Compound, Space group, Case, Functional, Remark, Result
α-cristobalite SiO2(101) with 4.9 × 10¹⁴ F atoms/cm², -, "recoil ejection of F from the surface, kick 50° from the outward normal at a random open azimuth to the outermost F, which has 1 F-Si bond to the surface, 1.63 nm² cell at 0 K, single trajectory after a 8.901 eV recoil", r2SCAN molecular dynamics, -, rise of the F (at 10.42 fs) 0.54 Å; rise of the F (at 26.93 fs) 1.03 Å; rise of the F (at 54.54 fs) 1.54 Å; rise of the F (at 78.94 fs) 2.00 Å; rise of the F (at 106.19 fs) 2.54 Å
interstitial O near the interface of amorphous HfO2 on amorphous InGa3Zn2O8, -, "4.1 Å into the amorphous HfO2 from interface 2, bonded to 2 Hf + 1 O at charge 0, bonded to 5 Hf at charge -2", DFT (r2SCAN), one site in one model; not converged with the cell's size; its depth differs with its charge; the same calculation in HSE06 missed its lab check, effective correlation energy U (charge -1) -0.35 eV
non-crystalline In–Ga–Zn oxide with [In]:[Ga]:[Zn] = 2:1:3, -, "O atom (bonded to 3 In; to 4 In without the defect; 3.70 Å from the defect) at interstitial H (charge +1; as a hydroxyl; nearest metals Zn at 2.4 Å, Zn at 2.5 Å, In at 2.5 Å, Ga at 2.7 Å and In at 2.7 Å)", HSE06 on r2SCAN geometries, such values missed their lab check; a learned potential made the glass; includes a lasting rearrangement of the glass, quadrupole coupling C_Q of ¹⁷O 4.86 MHz
cuprite (Cu2O), -, "Mg on the Cu site, overall spin moment 0 μB when the defect charge is +1, 1 μB when it is 0", hybrid DFT (HSE06), it has rearranged away from the named sites, mass-weighted displacement ΔQ between the charge states (+1/0) 2.60 amu^½ Å; largest displacement of an atom between the charge states (+1/0) 0.14 Å
4H-SiC, P63mc, "B on the Si site neighboring O on the C site, 4H polytype, charge +1, Cs symmetry, local vibrational mode: the 2nd highest of 2, mostly of atoms other than the defect's B and O, in a phonon gap", RPBE at r2SCAN's lattice, "its lab check passed, but had no case like this", harmonic wavenumber 696 cm-1
O interstitial near the amorphous HfO2/amorphous SiO2 interface, -, "5.3 Å from interface 1 in a-HfO2, bonded to 2 O for q = +2 and to 3 Hf for q = -2", hybrid DFT (HSE06), one site in one model; this method missed its lab check, isotropic O-17 hyperfine coupling of the atom with the most spin (charge state -1) -57.8 MHz
"hydroxylated wurtzite ZnO(0001), with 5.6 bridging OH per nm²", -, "C atom (in C5H14NOSn; bonded to 3 H and N; one of 2 alike) of the adsorbed product of the step O-Sn(iPr)(NMe2)2* + H2O → O-Sn(iPr)(NMe2)(OH)* + HNMe2 (earlier: Sn(iPr)(NMe2)3 binds at O-H and loses NMe2 as HNMe2), coverage 0.92 per nm²", PBEsol ΔSCF on r2SCAN+rVV10 geometries, not checked against measurements; the slab has an unscreened polarization field; the product may have lower forms, core-level C 1s binding-energy shift (relative to C bonded to 3 H and N in gaseous Sn(iPr)(NMe2)3) -2.19 eV
amorphous Ta2O5 bearing 4.7 OH groups per square nanometer, -, "C atom (in C8H19N2Ta; bonded to 3 H and C; one of 5 alike) of the adsorbed product of the step O-H* + O-Ta(NtBu)(NEt2)2* → (O)2Ta(NtBu)(NEt2)* + HNEt2 (earlier: Ta(NtBu)(NEt2)3 binds at O-H and loses NEt2 as HNEt2), surface coverage 0.79 nm⁻²", PBEsol ΔSCF on r2SCAN+rVV10 geometries, "not checked against measurements; one small patch, and a learned potential made the glass; the surface is metastable, as it has a lower form; the product may have lower forms", "core-level C 1s binding-energy shift (relative to C bonded to 3 H and C in gaseous Ta(NtBu)(NEt2)3, C-C 1.53 Å) -0.63 eV"
a Ge dangling bond (backed by two Ge and one O) with added OH near the interface of Al2O3 on Ge(001), -, "0.2 Å into the Ge from interface 2, the lower (001) face of Ge against Al2O3", hybrid DFT (HSE06), one site in one model; shallow levels aren't counted; a lower structure may be missing; the passivant also bonds to other atoms, stable charge across the gap of Ge 0.00 e
non-crystalline In–Ga–Zn oxide with [In]:[Ga]:[Zn] = 3:1:1, -, "Zn atom (neighbours O at 1.94, 2.00, 2.15 and 2.17 Å; H at 1.68 Å; nearest metal In at 2.88 Å; 1.45 Å from the defect) at an O vacancy holding one H (charge +1; as H on metal; the missing O was bonded to 2 In and 2 Zn; nearest metals Zn at 1.5 Å, In at 2.2 Å, In at 2.3 Å, Zn at 2.3 Å and Zn at 3.4 Å)", r2SCAN ΔSCF, "not checked against measurements; a learned potential made the glass; without the cell's charged background, about 0.2 eV higher per unit of positive charge", core-level Zn 2p binding-energy shift (relative to its element's mean in the defect-free film) 0.06 eV
gaseous WOBr, -, name: bromooxotungsten, G0W0@ωB97X-D3(BJ)//ωB97X-D3(BJ), not checked against measurements, "binding energy of occupied level 7 (counted from the highest, with levels of like energy grouped) 12.0 eV; binding energy of occupied level 8 (counted from the highest, with levels of like energy grouped) 12.3 eV; binding energy of occupied level 9 (counted from the highest, with levels of like energy grouped) 13.4 eV; binding energy of occupied level 10 (counted from the highest, with levels of like energy grouped) 13.9 eV; binding energy of occupied level 11 (counted from the highest, with levels of like energy grouped) 14.2 eV; binding energy of occupied level 12 (counted from the highest, with levels of like energy grouped) 23.9 eV"
an extra N atom in amorphous W4N, -, mean over cells, r2SCAN on a learned potential's geometries, "exchange with the host's own atoms wasn't searched, and may be easier; a learned potential made the glass", mean hop length along the easiest endless path 1.5 Å
NbAl3, I4/mmm, "In on Al's site, the lowest of the inequivalent sites", optB86b-vdW on r2SCAN geometries, not checked against measurements, solution energy (against bulk In and bulk Al) 0.96 eV
RuTi, Pm-3m, "dissolved Ag, rich limits set by the pure elements or spontaneous vacancies, ignoring other compounds", RPBE on r2SCAN geometries, the same calculation in r2SCAN missed its lab check; may not be converged with the cell's size; this route is in doubt, "equilibrium activation energy of diffusion by Ti vacancies, from its most stable site (Ru-rich) 4.62 eV; equilibrium activation energy of diffusion by Ti vacancies, from its most stable site (Ti-rich) 7.68 eV"
clean NiAl(110) surface, -, "ordered monolayer of the phosphonic acid C8H19O3P (R-PO(OH)2 → RPO3* + H2, R = octyl), 3.46 × 10¹⁴ molecules/cm², 2 per cell", rev-vdW-DF2, "the molecules pull a cation off the surface, and may etch it", number of gauche bonds in the tails 0 per cell; mean number of bonds to the surface 4 per molecule; mean bond length from the molecule's O to the surface's Al 1.89 Å; bond length from the molecule's O to the surface's Ni 2.28 Å
"Si(100)-(2×1), with one Br on each dimer atom", -, "one impact of a neutral 5 eV F atom, incident along the normal, aimed at a point 0.1 Å from the highest Si atom, on a line that passes 0.77 Å from Br 2.1 Å above the top and 0.10 Å from Si at the top, slab at 0 K, depths below the host's highest atom, negative above it", r2SCAN molecular dynamics, "one trajectory, not a mean", kinetic energy of the projectile (at 51.2 fs) 3.33 eV; kinetic energy of the projectile (at 62 fs) 3.18 eV; kinetic energy of the projectile (at 73.6 fs) 2.76 eV; kinetic energy of the projectile (at 85.1 fs) 3.13 eV; kinetic energy of the projectile (at 107.8 fs) 2.95 eV; kinetic energy of the projectile (at 119.3 fs) 2.90 eV